First-principles data

HSE06 gives the tin-oxygen pair (Sn_Hf–Oᵢ) in monoclinic HfO₂ (charge -1, spin 1/2, about C1 symmetry, nucleus: O with 2 O at 2.04 to 2.31 Å and 3 Hf at 2.10 to 2.34 Å, part of the defect and with the most spin) (remark: this charge is never the stable one) a net p spin on the atom (in its PAW sphere) of 0.516 electrons. HSE06 gives the hafnium-nitrogen pair (Hf_Al–Nᵢ) in AlN (charge +1, spin 1/2, about C1 symmetry, nucleus: N with 4 Al at 1.86 to 1.90 Å, 3.68 Å from the atom with the most spin, mean of 2 alike) a net p spin on the atom (in its PAW sphere) of 0.020 electrons. HSE06 predicts that Ag on Zn's site next to Si on Zn's site in wurtzite ZnO (P63mc) (charge +2, spin 1/2, about C1 symmetry, nucleus: O with 3 Zn at 1.93 to 2.02 Å and 1 Ag at 2.09 Å, 2.09 Å from the atom with the most spin) has a net p spin on the atom (in its PAW sphere) of 0.102 electrons. HSE06 gives the beryllium-iron pair (Be_Ga–Fe_Ga) in monoclinic Ga₂O₃ (charge -1, spin 5/2, on the Ga site with 4 O at a mean 1.84 Å and the Ga site with 6 O at a mean 2.00 Å, about C1 symmetry, nucleus: O with 3 Ga at 1.87 to 2.08 Å and 1 Fe at 2.13 Å, 2.13 Å from the atom with the most spin) a net p spin on the atom (in its PAW sphere) of 0.052 electrons. HSE06 gives a calcium-for-yttrium substitution in cubic O₃Y₂ (Ia3̄, cubic) (charge 0, spin 1/2, on the Y site with 6 O at a mean 2.28 Å, about C1 symmetry, nucleus: O with 4 Y at 2.27 to 2.35 Å, 2.82 Å from the atom with the most spin) (remark: a lower, rearranged state exists) a net p spin on the atom (in its PAW sphere) of 0.066 electrons. HSE06 gives the boron-cadmium pair (B_Ga–Cd_Ga) in GaN (charge 0, spin 1/2, about C1 symmetry, nucleus: N with 1 B at 1.65 Å and 3 Ga at 2.00 to 2.01 Å, 2.51 Å from the atom with the most spin) a net p spin on the atom (in its PAW sphere) of 0.062 electrons. HSE06 predicts that a platinum-for-zirconium substitution in monoclinic O₂Zr (P2₁/c, monoclinic) (charge -1, spin 1/2, about C1 symmetry, nucleus: O with 1 Pt at 1.98 Å and 2 Zr at 2.02 to 2.15 Å, 1.98 Å from the atom with the most spin) (remark: this charge is never the stable one) has a net p spin on the atom (in its PAW sphere) of 0.007 electrons. HSE06 gives the germanium-oxygen pair (Ge_La–Oᵢ) in A-La₂O₃ (charge +2, spin 1/2, about C1 symmetry, nucleus: O with 1 Ge at 1.77 Å and 3 La at 2.64 to 2.65 Å, 2.71 Å from the atom with the most spin) a net p spin on the atom (in its PAW sphere) of 0.017 electrons. HSE06 gives Mg on Al's site in θ-Al2O3 (C2/m) (charge +1, spin 1, on the Al site with 6 O at a mean 1.93 Å, about Cs symmetry, nucleus: O with 3 Al at 1.76 to 1.90 Å, 2.95 Å from the atom with the most spin, mean of 2 alike) a net p spin on the atom (in its PAW sphere) of 0.033 electrons. HSE06 gives Hg on Si's site in β-Si3N4 (P63/m) (charge -1, spin 1/2, about Cs symmetry, nucleus: N with 3 Si at 1.73 to 1.74 Å, 2.58 Å from the atom with the most spin) a net p spin on the atom (in its PAW sphere) of 0.056 electrons. HSE06 gives the carbon-nitrogen pair (C_Si–N_C) in 4H-CSi (P6₃mc, hexagonal) (4H polytype, charge 0, spin 1/2, on the hexagonal site of C and the quasi-cubic site of Si, about Cs symmetry, nucleus: N with 3 Si at 1.77 Å, part of the defect, 2.76 Å from the atom with the most spin) a net p spin on the atom (in its PAW sphere) of 0.012 electrons. HSE06 gives an iridium-for-germanium substitution in rutile GeO₂ (P4₂/mnm, tetragonal) (charge 0, spin 1/2, about D2h symmetry, nucleus: O with 2 Ge at 1.88 Å and 1 Ir at 1.94 Å, 1.94 Å from the atom with the most spin, mean of 2 alike) a net p spin on the atom (in its PAW sphere) of 0.066 electrons.